DFT results

| Formula | Case | Method | Remark | Result |
|---|---|---|---|---|
| C54 TiSi2 with Si substituted on Ti sites at the (101) twin boundary | most stable site, one antisite atom per 0.80 nm², with a the shortest axis and c the longest | r²SCAN | - | distance from the Si antisite atom to the nearest other Si atom 2.43 Å; minimum Si-Ti distance from the antisite atom 2.69 Å; Bader charge of the Si antisite -0.12 e; Voronoi volume of the Si antisite 14.3 Å³ |
| Si substituting for Ti at the coincidence interface of C54 TiSi2(001) with Si-terminated 3C-SiC(111) | most stable site, one antisite atom per 0.59 nm², matched at 3:7 surface cells, rotated by 10.7°, SiC strained by 1.6% and 1%, with a the shortest axis and c the longest | r²SCAN | an idealized interface, with no sites tried inside the SiC | distance from the Si antisite atom to the nearest other Si atom 2.41 Å; minimum Si-Ti distance from the antisite atom 2.56 Å; minimum Si-C distance from the antisite atom 3.14 Å; Bader charge of the Si antisite -0.50 e; Voronoi volume of the Si antisite 14.8 Å³ |
| Si substituting for Ti at the coincidence interface of C54 TiSi2(001) with two sheets of graphene | most stable site, one antisite atom per 0.59 nm², matched at 1:4 surface cells, rotated by 0.1°, graphene strained by -2.8% and -3.4%, with a the shortest axis and c the longest | r²SCAN+rVV10 | an idealized interface, with no sites tried inside the graphene | distance from the Si antisite atom to the nearest other Si atom 2.42 Å; minimum Si-Ti distance from the antisite atom 2.57 Å; Bader charge of the Si antisite -0.44 e; Voronoi volume of the Si antisite 17.2 Å³ |
| Si substituting for Co at the coincidence interface of Si-terminated CoSi2(111) with bcc Ta(110) | most stable site, one antisite atom per 1.22 nm², matched at 5:8 surface cells, rotated by 24.7°, Ta strained by 0.5% and -1.5% | r²SCAN | an idealized interface, with no sites tried inside the Ta | distance from the Si antisite atom to the nearest other Si atom 2.46 Å; minimum Si-Ta distance from the antisite atom 2.64 Å; Bader charge of the Si antisite -0.49 e; Voronoi volume of the Si antisite 14.6 Å³ |